First-principles data

With r²SCAN, we obtain for ordered Sn0.5Ge0.2Si0.3 (space group R3m, #160) a cell parameter a of 4.282 Å, a c of 52.61 Å, a ρ of 4.908 g/cc and a mean NN distance of 2.541 Å. With r²SCAN, we obtain for PdPt2Fe8Mn (space group Amm2, #38) (remark: not the ground state) a cell parameter a of 3.959 Å, a unit-cell parameter b of 5.201 Å, a c of 15.52 Å, a ρ of 10.37 g/cc, a mean NN distance of 2.558 Å and a shortest Fe–neighbor distance in the first coordination shell of 2.542 Å. Calculations on InGa3N2As2 (space group R3m) (at 4 GPa) with r²SCAN (remark: doubtful: the cell's symmetry or starting geometry may have kept it from a lower structure) yield a cell parameter a of 3.596 Å, a c of 36.82 Å, a ρ of 6.063 g/cc, a mean NN distance of 2.155 Å, a shortest In–neighbor distance in the first coordination shell of 2.126 Å and a maximum first-shell In–neighbour separation r_max of 2.126 Å. Calculations on TeSe3O (space group P1, #1) with GGA-PBEsol yield a cell parameter a of 4.059 Å, a unit-cell parameter b of 6.240 Å, a c of 9.761 Å, a ρ of 5.285 g/cc, a mean NN distance of 2.246 Å and a shortest Se–neighbor distance in the first coordination shell of 2.328 Å. Calculations on K2H4CoTe2O10 (space group P-1, #2) with GGA-PBEsol (remark: doubtful) yield a cell parameter a of 6.111 Å, a unit-cell parameter b of 6.450 Å, a c of 6.930 Å and a mean Te-site bond distance (CN = 4) of 1.895 Å. Calculations on VHf2SeS5 (space group Cm) with rVV10 yield a cell parameter a of 6.216 Å, a unit-cell parameter b of 10.73 Å, a c of 5.865 Å, a ρ of 5.493 g/cc, a mean NN distance of 2.472 Å and a lattice angle β of the conventional cell of 90.55 degrees. With r²SCAN, we obtain for β-PbO2 a cell parameter a of 4.993 Å, a c of 3.413 Å, a ρ of 9.335 g/cc, a mean NN distance of 2.170 Å, a shortest Pb–neighbor distance in the first coordination shell of 2.170 Å and a maximum first-shell Pb–neighbour separation r_max of 2.183 Å. In the lab, PbO2 (P42/mnm) shows a = 4.96 Å (tP6) and a density of 9.375 g/cm³ (β, single crystal). With r²SCAN, we obtain for ordered In0.5Ga0.5BAs2 (space group Cm, #8) (at a pressure of 2.5 GPa) a cell parameter a of 12.25 Å, a unit-cell parameter b of 3.681 Å, a c of 6.638 Å, a ρ of 5.680 g/cc, a mean NN distance of 2.187 Å and a shortest Ga–neighbor distance in the first coordination shell of 2.403 Å. With r²SCAN, we obtain for Cu4BaP2 (space group R-3m, #166) (-3% equibiaxial strain in (0001)) a cell parameter a of 3.941 Å, a c of 24.97 Å, a ρ of 6.726 g/cc, a mean NN distance of 2.451 Å, a shortest P–neighbor distance in the first coordination shell of 2.289 Å and a maximum first-shell P–neighbour separation r_max of 2.616 Å. With HSE06, we obtain for InAl3BN5 (space group R3m) a cell parameter a of 3.077 Å, a c of 38.16 Å, a ρ of 4.403 g/cc and a mean NN distance of 1.802 Å. With r²SCAN, we obtain for Cu3Co2Zr3 (space group P-62m, #189) (uniaxial strain ε = -1.5% along [0001]) a cell parameter a of 6.701 Å, a c of 3.199 Å, a ρ of 7.771 g/cc, a mean NN distance of 2.581 Å, a shortest Co–neighbor distance in the first coordination shell of 2.577 Å and a maximum first-shell Co–neighbour separation r_max of 2.681 Å. Calculations on Al6GaNP6 (space group Cm, #8) with r²SCAN yield a cell parameter a of 16.24 Å, a unit-cell parameter b of 3.758 Å, a c of 9.199 Å, a ρ of 2.745 g/cc, a mean NN distance of 2.235 Å and a lattice angle β of the conventional cell of 111.6 degrees.